First-principles data

PET-MAD-S 1.6+D3(BJ) (machine-learned potential) run on CuScCl2Br2 (Cm) finished: volume = 24.1 Å³/atom
PET-OMAD-S (machine-learned potential) run on PdNi3Sn4 (Pm) finished: volume = 16.9 Å³/atom